Simulation summary

SrGd2O4 (#227)
functional: r²SCAN
Gd–O nearest-neighbor distance: 2.33 Å
Sr–O nearest-neighbor distance: 2.42 Å

BiFePtO6 (#163)
functional: r²SCAN+U
Fe–O nearest-neighbor distance: 1.99 Å
Pt–O nearest-neighbor distance: 1.99 Å
Bi–O nearest-neighbor distance: 2.18 Å

Cu2CdSnSe2S2 (#5)
functional: r²SCAN
Cu–S nearest-neighbor distance: 2.28 Å
Cu–Se nearest-neighbor distance: 2.45 Å
Sn–S nearest-neighbor distance: 2.46 Å
Cd–S nearest-neighbor distance: 2.56 Å

HfP2O7 (#205)
functional: r²SCAN
P–O nearest-neighbor distance: 1.51 Å
Hf–O nearest-neighbor distance: 2.05 Å

La2MoO6 (#121)
functional: r²SCAN
Mo–O nearest-neighbor distance: 1.76 Å
La–O nearest-neighbor distance: 2.43 Å

Hg3Te2Cl2 (#199)
functional: r²SCAN+rVV10
Hg–Te nearest-neighbor distance: 2.70 Å
Hg–Cl nearest-neighbor distance: 2.99 Å

Sr2MnHfO6 (#87)
functional: r²SCAN+U
Mn–O nearest-neighbor distance: 1.90 Å
Hf–O nearest-neighbor distance: 2.06 Å
Sr–O nearest-neighbor distance: 2.65 Å

Ba5Ir2O10 (#20)
functional: r²SCAN
Ir–O nearest-neighbor distance: 1.91 Å
Ba–O nearest-neighbor distance: 2.48 Å